DFT results

PBEsol run on Zr3HfC4 in Pm-3m, (100) surface finished: surface energy σ = 1.85 J/m^2
r2SCAN+rVV10 run on Zr2C (dizirconium carbide) in R-3m, (0001) surface finished: surface energy σ = 1.80 J/m^2